Computed values

## MgZn3STe3 (R3m)
LDA results
theoretical electronic band gap: 0.98 eV

## CrNiAuPd (Pmmm)
BEEF-vdW results
theoretical electronic band gap: 0.00 eV

## HfTaVSi6 (P2)
HSE06 results
theoretical electronic band gap: 0.00 eV

## PbLaKSeTe2 (Cmcm)
DSH+SOC results
theoretical electronic band gap: 1.32 eV

## Y2BiSbSe6 (Pm)
DD-RSH-CAM+SOC results
theoretical electronic band gap: 1.04 eV

## A15 Mo3Sn (Pm-3n), biaxial ε∥ = -1%, (001) plane
LDA results
theoretical electronic band gap: 0.00 eV

## HfMnAu4 (P4/mmm), at 16 GPa
HSE06 results
theoretical electronic band gap: 0.00 eV

## c-boron nitride, +1.5% shear, axes [110] and [001]
HSE06 results
theoretical electronic band gap: 5.76 eV
measured: unstrained BN (zincblende, F-43m): band gap 6.4 eV (300 K)